Calculated properties

Calculations on BaAsO3 (Fm-3m) with MACE-MPA-0 (machine-learned potential) yield a lowest q = 0 optical phonon frequency ν$_{opt}$ (minus sign if imaginary) of -213.6 cm⁻¹.
Calculations on Rh$_2$In$_2$Sn (P$\bar{3}$m1) (+3% biaxial strain in the (0001) plane) with mBEEF yield an atomic volume of 20 A^3/atom.